DFT results

Compound; Symmetry; Case; Functional; Result
barium metasilicate (BaSiO3); R-3m; Ni_{Si} (site 1 of 2), 16.7% Ni doping; PBEsol+DMFT; "max. long-lived d moment (PM state) 0.000 μ_B; largest instantaneous d-shell magnetic moment 1.165 μ_B"
PbSn3Te2Se2; Cmmm; -; DFT-r2SCAN; E_form -0.36 eV atom⁻¹
ZnIn2SiO6; R-3; Cd_{Zn}, substituted fraction x = 1/4; MACE-MPA-0 (machine-learned potential); substitutional energy 0.97 eV
ordered Sn0.4Ge0.2Si0.4; P-1; Pb_{Sn} (next to 1 Ge, 2 Si and 1 Sn), substituted fraction x = 1/12; DFT-PBEsol; "unit cell dimension a 4.170 Å; b-axis lattice constant 5.965 Å; cell parameter along the c axis 11.02 Å; mean dopant–neighbour distance over the 4 closest atoms 2.712 Å; change in average atomic volume 0.578 %"